orthorhombic Au1 Ba2 In4 Pd3 (C222, No. 21), Sr at the Ba position, substitution level 1/6 by DFT (PBEsol) → density of electronic states g(E) within roughly 0.4 eV on either side of the Fermi level 0.562 states/eV per atom
rhombohedral Ag1 Ir1 La2 (R-3m, No. 166), (11-20) face, 6.3 Å thick film by DFT (PBEsol) → density of electronic states g(E) within roughly 0.2 eV on either side of the Fermi level 0.704 states/eV per atom
orthorhombic Mg3 N3 W1 (Cmcm, No. 63), (001) face, 4.4 Å thick film by vdW-DF-cx → EA 2.57 eV
hexagonal Ir1 La3 Pd2 Sn3 (P-62m, No. 189) by hybrid DFT (HSE06) (remark: doubtful: it includes the strain energy of another functional's geometry) → ΔE<sub>f</sub> -1.07 eV/atom
tetragonal Ag1 Pd2 Sc2 (P4/mbm, No. 127), (100) face, 7.3 Å thick film by hybrid DFT (HSE06) → theoretical band-gap energy 0.00 eV
orthorhombic Co1 La1 Sr1 (Cmcm, No. 63), (001) face, 7.9 Å thick film by r2SCAN+SOC → E<sub>vac</sub> − E<sub>F</sub> 2.42 eV
orthorhombic As1 Hg1 S3 Tl1 (Cmce, No. 64), Ga at the Hg position, substitution level 1/4 by TM → substitutional energy -0.44 eV
tetragonal Au1 Ga2 Pd2 (P4/mbm, No. 127), (100) face, 7.1 Å thick film by hybrid DFT (HSE06) → theoretical band-gap energy 0.00 eV
orthorhombic In3 Sc1 Zr2 (Cmmm, No. 65), (010) face, 13.3 Å thick film by optB88-vdW → density of electronic states g(E) within roughly 0.2 eV on either side of the Fermi level 1.112 states/eV per atom
Ge12Si19Sb (Cm) by TM → theoretical maximum gap around the Fermi energy 0.212 eV, theoretical gap between the highest occupied and lowest unoccupied levels 0.000 eV
hexagonal Al1 Co3 Nb2 (P6<sub>3</sub>/mmc, No. 194), (10-10) face, 12.6 Å thick film by DFT (r2SCAN) → specific surface energy 2.93 J/m^2
triclinic Ag1 B1 Se2 (P-1, No. 2) by rVV10 → average electron effective mass 0.23 m₀